Computed values

Within r2SCAN-D4//ωB97X-D3(BJ), the abstraction WO2Cl2(g) + CH3(g) → WO2Cl(g) + CH3Cl(g) (remark: the same calculation in ωB97M-V missed its lab check on activation energies; the saddle lies below the separated products; strong spin-orbit coupling is left out) is found to have a ΔH‡(298 K) relative to separated reactants on the doublet surface of 50.6 kJ mol⁻¹.
Within ωB97M(2)//PBE0-D3(BJ), the gas-phase reaction Ti(NEtMe)(OMe)3 → Ti(NHMe)(OMe)3 + C2H4 (remark: not checked against measurements) is found to have a one-step activation enthalpy at 298 K of 277.3 kJ mol⁻¹.
Within ωB97M-V//ωB97X-D3(BJ), the vapor-phase conversion of PtCl2(CO)2 to Pt(N(CH3)2)Cl(CO)2 by ligand exchange with SiH3N(CH3)2 (byproduct SiH3Cl) (remark: not checked against measurements) is found to have an enthalpy barrier at 298 K with respect to the free reactants on the singlet potential energy surface of 43.2 kJ mol⁻¹.
Within r2SCAN-D4//ωB97X-D3(BJ), the gas-phase protolysis TiF4 + (CH3)2NNH2 → Ti(CH3N(CH3)NH)F3 + HF (remark: the same calculation in ωB97M-V missed its lab check on activation energies; the saddle lies below the separated products) is found to have an enthalpy barrier at 298 K with respect to the free reactants on the singlet potential energy surface of 13.9 kJ mol⁻¹.